Calculations on AgAu2PS4 (space group I-42m) with DFT-r2SCAN yield a lowest zone-center optical phonon frequency (negative if imaginary) of -49.52 cm^-1.